[r²SCAN + SOC] La₂CoIr (space group Amm2, orthorhombic): magnetocrystalline anisotropy energy per unit volume = 0.052 MJ/m³, magnetic anisotropy energy (MAE) = 0.032 meV per magnetic atom
[r2SCAN meta-GGA] Ca4Al6O12S (space group I-43m), at 300 K: median group velocity of heat-carrying phonons = 3.0 km s⁻¹
[r2SCAN meta-GGA] CaPt₂Zn₄ (space group P4₂/mnm, tetragonal): V_zz(Pt) = 29.1 ×10²¹ V/m², η of the EFG at Pt = 0.27
[r²SCAN + SOC] Ti₃Fe (space group Cmcm, orthorhombic): magnetocrystalline anisotropy energy per unit volume = 0.0011 MJ/m³, magnetic anisotropy energy (MAE) = 0.0004 meV per magnetic atom
[r2SCAN meta-GGA] RbAlSiO4 (space group Pna21), at 300 K: lattice thermal conductivity = 1.8 W/m·K, lattice thermal conductivity κ_pure of isotopically pure material = 1.8 W/m·K, κ_lat (grain size 100 nm) = 1.7 W/m·K, lattice contribution to the thermal diffusivity = 1.0 mm²/s, heat-capacity-weighted phonon–phonon linewidth in per cent of frequency = 3.4
[r2SCAN meta-GGA] Rb2B12H12 (space group Fm-3), at 300 K: lattice thermal conductivity = 0.88 W/m·K, lattice thermal conductivity κ_pure of isotopically pure material = 0.89 W/m·K, κ_lat (grain size 100 nm) = 0.72 W/m·K, lattice contribution to the thermal diffusivity = 0.68 mm²/s, heat-capacity-weighted phonon–phonon linewidth in per cent of frequency = 2.1
[r2SCAN meta-GGA] Cu₃SbSe₄ (space group I-42m, tetragonal), neutral V_Sb, in the antimony-rich limit (remark: ends as Cu on Sb's site beside a vacancy of Cu): ΔM_tot = 0.0 Bohr magnetons
[r²SCAN+rVV10] AuSiTe (space group Pnma, orthorhombic), 197Au Mössbauer spectrum: quadrupole splitting ΔE_Q of Au = 3.86 mm/s, V_zz(Au) = 31.8 ×10²¹ V/m², η of the EFG at Au = 0.96
[r²SCAN + SOC] Co5Ni2Rh2 (space group P-1): local orbital moment on Ni with [−0.28 1 −0.67] as the spin quantisation axis = 0.049 Bohr magnetons, local orbital moment on Rh with [−0.28 1 −0.67] as the spin quantisation axis = 0.055 Bohr magnetons, local orbital moment on Ni with [1 0.07 −0.24] as the spin quantisation axis = 0.045 Bohr magnetons, local orbital moment on Rh with [1 0.07 −0.24] as the spin quantisation axis = 0.055 Bohr magnetons
[HSE06 hybrid DFT] zircon (ZrSiO₄), nearest-neighbor F_O–F_O pair (remark: F_O–F_O(0) is lower with its parts further apart; the host may rearrange around F_O–F_O(0); the host may rearrange around F_O–F_O(-1)): acceptor level (0/1-) above E_v = 5.84 eV, acceptor level (0/1-) below E_c = 0.62 eV
[r²SCAN+rVV10] AuAlBr₅ (space group C2/c, monoclinic), 197Au Mössbauer spectrum: quadrupole splitting ΔE_Q of Au = 1.43 mm/s, V_zz(Au) = 11.7 ×10²¹ V/m², η of the EFG at Au = 0.99
[r²SCAN+rVV10 shifted to the HSE06 gap] C12H10Cl2N2Zn (space group P-1): reciprocal dispersive power = 6.8